Simulation summary

## BaIrGa3 (space group Imma)
DFT-r2SCAN results
E_form: -0.59 eV/atom

## Ti3Sr2O8 (space group C2/m, monoclinic)
DFT-r2SCAN results
E_form: -3.38 eV/atom